{"compound": "NbO2", "space_group": "I41/a", "system": "+1.5% biaxial strain in the (001) plane, other dimensions held", "method": "PBEsol", "mean nearest-neighbour distance [angstrom]": 1.961, "minimum first-shell coordination distance d_min of Nb [angstrom]": 1.938, "longest center-to-vertex distance in the Nb coordination polyhedron [angstrom]": 2.188}
{"compound": "TaMo3Se8", "space_group": "P-6m2", "system": "-0.8% biaxial strain in the (0001) plane", "method": "PBE", "remark": "doubtful", "near-Fermi-level density of states (DOS, window half-width ≈ 0.4 eV) [states/eV per atom]": 0.205}